crystal & symmetry & case & functional & remark & result \\
\hline
wurtzite-derived BeSiN$_2$ & - & substitutional lead on the silicon site ($\mathrm{Pb_{Si}}$), 1 out of 16 & HISS & - & theoretical widest gap near the Fermi level 6.059 eV; theoretical gap between filled and empty levels 6.059 eV \\
CuRh & No. 141 & neutral copper-on-rhodium antisite ($\mathrm{Cu_{Rh}}$), in the copper-rich limit, using a cell of 32 atoms & DFT (PBEsol) & - & defect formation energy 0.14 eV \\
Cu$_5$Ge & No. 155 & neutral interstitial nitrogen ($\mathrm{N_{i}}$), supercell size: 24 atoms & DFT (PBEsol) & - & density of states within about 0.4 eV of the Fermi level 0.287 states/eV per atom \\
Zr5MoRh4 & P4/mmm & (110) surface, 7.0 Å film & DFT (PBEsol) & - & surface energy 1.91 J/m² \\
TiPt3Si6 & P3m1 & (11-20) surface, 5.7 Å film & HSE06 hybrid DFT & doubtful: it includes the strain energy of another functional's geometry & surface energy 1.41 J/m² \\
Al$_4$CuRu$_3$ & No. 47 & neutral ruthenium vacancy ($\mathrm{V_{Ru}}$) (14-fold site), supercell size: 32 atoms & r²SCAN+SOC & - & density of states within about 0.4 eV of the Fermi level 0.324 states/eV per atom \\
Al$_2$Zn$_{13}$ & No. 166 & neutral aluminum-on-zinc antisite ($\mathrm{Al_{Zn}}$) (9-fold site), supercell size: 30 atoms & DFT (PBEsol) & - & density of states within about 0.4 eV of the Fermi level 0.270 states/eV per atom \\
CoCeGeH & No. 129 & (101) face, d$_{slab}$ = 10.4 Å & HSE06 hybrid DFT & doubtful: the gap is so narrow that the bands may be crossed or inverted & theoretical smallest direct gap 0.213 eV \\
NiRu$_2$Y$_3$ & No. 123 & neutral yttrium vacancy ($\mathrm{V_{Y}}$) (14-fold site), 24-atom supercell, elemental reference states & HSE06 hybrid DFT & doubtful: it includes the strain energy of another functional's geometry & defect formation energy 5.74 eV \\
Na$_2$SiTeO$_6$ & No. 146 & substitutional fluorine on the oxygen site ($\mathrm{F_{O}}$) (4-fold site), 1 out of 24 & DFT (PBEsol) & doubtful & theoretical widest gap near the Fermi level 1.729 eV \\
Zn$_2$Mg$_2$Sr & No. 139 & - & r2SCAN meta-GGA & - & lattice constant a 4.458 Å; lattice constant c 12.08 Å; density 3.692 g/cm³; mean distance to the nearest neighbour 2.827 Å; shortest distance between two atoms 2.532 Å \\
(100) BaPdSiGe2 surface & I4mm & thickness t = 6.8 Å & HSE06 hybrid DFT & doubtful: it includes the strain energy of another functional's geometry & surface energy 0.78 J/m² \\
D03 GaFe$_3$ & No. 225 & substitutional molybdenum on the gallium site ($\mathrm{Mo_{Ga}}$), 1 out of 8 & r²SCAN+rVV10 & doubtful & substitution energy 0.70 eV \\
SnCd$_3$Te$_4$ & No. 121 & substitutional aluminum on the tin site ($\mathrm{Al_{Sn}}$), 1 out of 4 & BEEF-vdW & doubtful: it includes the strain energy of another functional's geometry & substitution energy 0.03 eV \\
VH4O2I2 & C2/m & - & AM05 & - & net moment 0.33 μB per atom \\
InCoIrHf & No. 216 & (110) face, d$_{slab}$ = 6.7 Å & HSE06 hybrid DFT & - & theoretical band gap 0.00 eV \\